First-principles data

* Mn<sub>3</sub>Ba<sub>2</sub>As<sub>4</sub> (No. 65): HSE06 hybrid DFT calculated bandgap energy 0.33 eV
* FeHgF<sub>3</sub> (No. 12): r2SCAN+U calculated bandgap energy 1.84 eV
* β-TeI (C2/m): HSE06 hybrid DFT calculated bandgap energy 1.26 eV [lab value: band gap = 0.78 eV (β, single crystal, thermal gap from conductivity, electrical conductivity vs temperature)]
* CuSmSrSe<sub>3</sub> (No. 63): DFT (PBE) (remark: 4f levels left out) calculated bandgap energy 1.04 eV
* Tc<sub>2</sub>PrNaO<sub>6</sub> (No. 31): r2SCANh (remark: 4f levels left out) calculated bandgap energy 2.35 eV
* niobium oxydichloride (No. 5): HSE06 hybrid DFT calculated bandgap energy 1.85 eV
* Zr<sub>2</sub>IBr<sub>3</sub> (No. 187), start: r²SCAN: GW (G0W0@r2SCAN) calculated bandgap energy 0.85 eV
* VNaRb<sub>2</sub>O<sub>4</sub> (No. 11): an optimally tuned hybrid with spin-orbit coupling calculated bandgap energy 6.88 eV
* Sc<sub>2</sub>TlO<sub>3</sub>Cl<sub>3</sub> (No. 164): HSE06 hybrid DFT calculated bandgap energy 2.32 eV
* NaBiNi2O6 (P312): r2SCAN meta-GGA calculated bandgap energy 0.91 eV
* potassium hexafluorotantalate (No. 132): HSE06 hybrid DFT calculated bandgap energy 8.63 eV
* potassium molybdate(VI) (No. 164): HSE06 hybrid DFT calculated bandgap energy 6.13 eV
* LuIr2Al (Fm-3m): r2SCAN meta-GGA calculated bandgap energy 0.00 eV
* HgMgTl<sub>2</sub>F<sub>6</sub> (No. 225): HSE06 hybrid DFT calculated bandgap energy 4.62 eV
* W<sub>2</sub>YRbO<sub>8</sub> (No. 126): HSE06 hybrid DFT calculated bandgap energy 6.07 eV
* potassium metaantimonate (No. 148): HSE06 hybrid DFT calculated bandgap energy 4.69 eV
* Bi<sub>3</sub>TeSe<sub>2</sub>F<sub>3</sub> (No. 8): HSE06 hybrid DFT calculated bandgap energy 1.65 eV
* VHgLiO<sub>4</sub> (No. 113): HSE06 hybrid DFT calculated bandgap energy 3.90 eV
* AuK<sub>2</sub>RbSi<sub>4</sub> (No. 59): HSE06 hybrid DFT calculated bandgap energy 1.32 eV
* LaPt3Be2 (P6/mmm): r2SCAN meta-GGA calculated bandgap energy 0.00 eV
* FeVO4 (Cmcm): r2SCAN+U calculated bandgap energy 2.42 eV [lab value: FeVO4 (phase I, P-1): band gap = 2.1 eV]
* NaBaLuCl6 (R3): DFT (PBE) calculated bandgap energy 5.53 eV
* ilmenite-type IrMnO<sub>3</sub>: r2SCAN+U calculated bandgap energy 0.00 eV
* VU<sub>2</sub>N<sub>4</sub> (No. 139): r2SCAN meta-GGA calculated bandgap energy 0.00 eV
* RbNaCu6S4 (P-3m1): DD-r2SCANH with spin-orbit coupling calculated bandgap energy 2.53 eV
* Zn<sub>2</sub>AuMn (No. 225): r2SCAN meta-GGA calculated bandgap energy 0.00 eV
* CsBaLa3Sb2TeSeS (R3m): HSE06 hybrid DFT calculated bandgap energy 0.73 eV
* MnCuRbF<sub>6</sub> (No. 119): r2SCAN+U calculated bandgap energy 0.77 eV
* CdNaAs (No. 62): HSE06 hybrid DFT calculated bandgap energy 0.23 eV
* HgAl2CrF8 (Cmmm): HSE06 hybrid DFT calculated bandgap energy 3.39 eV
* MnAgCl<sub>3</sub> (No. 36): r2SCAN+rVV10 calculated bandgap energy 2.53 eV
* K4Li2HgS4 (I4/mmm): r2SCAN+rVV10 calculated bandgap energy 2.21 eV